DFT results

crystal	symmetry	case	method	result	observed
Cd2Hg2SeS3	C2	-	Stillinger-Weber (force field)	V/N 25.7 Å^3/atom	-
hexagonal Mn3Ge	-	+0.8% isotropic strain within the (0001) plane	LDA+SOC	magnetic moment per atom 1.53 μ_B/atom	unstrained Mn3Ge (D0_22, I4/mmm): saturation moment per atom 0.23 μB (298 K, composition Mn3.4Ge)
Ca3SeTe2	P-3m1	-	PBEsol+D3(BJ)	orientationally averaged effective hole mass (harmonic average) 0.348 m_0	-
Y4GaN5	Immm	-	SevenNet-0 (machine-learned potential)	isotropic shear modulus μ (Hill approximation) 67.77 GPa; Young's modulus E in the Hill approximation 177.4 GPa; Poisson's ratio (Hill) 0.309; polycrystalline P-wave velocity 6.434 km/s; transverse acoustic velocity vT in polycrystalline form 3.385 km/s; elastic-constant Debye temperature TD 468.6 K	-